Compound	Space group	Method	Atomic volume [Å3/atom]
HfCl2	P21/m	r2SCAN+rVV10	21.7